Calculated properties

crystal; method; remark; result
P21/m ZrTe3(10-1) on Pnma Sb2S3(100); r2SCAN+rVV10; this method failed a lab check: work of separation; work of separation 0.392 J/m²
Sr2SnS4(010) [Ama2] grown on cuprous oxide (110) [Pn-3m], fit 2; r2SCAN+rVV10 with HSE06 band edges; -; "valence offset (film less substrate) -0.766 eV; conduction offset (film less substrate) 0.868 eV"
vanadium diselenide/ML α-In2Se3 (tetrahedral indium down) contact; r2SCAN+rVV10 with HSE06 band edges; this method failed a lab check: a barrier's change between two contacts, against spectra; "electron barrier 1.15 eV; hole barrier 0.392 eV"
Ti2AlC(0001) [P6_3/mmc]/antimony selenide (101) [Pnma]; r2SCAN+rVV10; this method failed a lab check: work of separation; work of separation 3.29 J/m²
magnesium iodide/tin monosulfide van der Waals heterostructure; r2SCAN+rVV10 with HSE06 band edges; this method failed a lab check: barrier for holes; hole barrier from the lower sheet into the upper 1.71 eV
MoSSe/tungsten ditelluride van der Waals heterostructure; r2SCAN+rVV10 with HSE06 band edges; -; electron barrier from the lower sheet into the upper -0.0533 eV
yttrium oxyiodide/hafnium triselenide van der Waals heterostructure; r2SCAN+rVV10; -; "binding energy 13.2 meV/Å²; spacing 3.72 Å; interface dipole -0.0347 eV"
β-Al1.5Ga0.5O3/β-Al0.75Ga1.25O3 on β-Al0.75Ga1.25O3(001); a dielectric-dependent hybrid + SOC; this method failed a lab check: barrier for holes; hole barrier from the first layer into the second -0.225 eV
yttrium diboride (10-11) [P6/mmm]/SrBiO3(010) [P2_1/c]; r2SCAN+rVV10; -; "shortest distance across 1.36 Å; interface dipole -0.450 eV"
cadmium sulfide (0001)–platinum monogermanide interface; r2SCAN with HSE06 band edges; "this method failed a lab check: a barrier's change between two contacts on one III–V crystal; this method failed a lab check: a barrier's change between two nitrides or other such compounds on Si or Ge"; "electron barrier 0.864 eV; hole barrier 1.30 eV"
indium(101) [I4/mmm]/Ti2GaN(0001) [P6_3/mmc], fit 4; r2SCAN+rVV10; -; "work of separation 2.86 J/m²; shortest distance across 2.75 Å; contact potential -0.895 eV"
cadmium selenide (10-10) [P6_3mc]/PbBi2S4(100) [Pnma]; r2SCAN+rVV10; -; "work of separation 0.446 J/m²; shortest distance across 2.57 Å; interface dipole 0.674 eV"